DFT results

compound; space group; case; functional; remark; result
Sc3Sn4N2; #164; (0001) slab; r2SCAN+rVV10; -; workfunction 3.92 eV
AgPd7O12; #10; -; DFT (r2SCAN); the magnetic order is undecided; total magnetic moment per atom 0.03 μB per atom
Hf8Cu5Pb2; #136; -; DFT (r2SCAN); the magnetic order is undecided; total magnetic moment per atom 0.07 μB per atom
Ba2AlSe3; #167; -; r2SCAN+rVV10; -; total magnetic moment per atom 0.00 μB per atom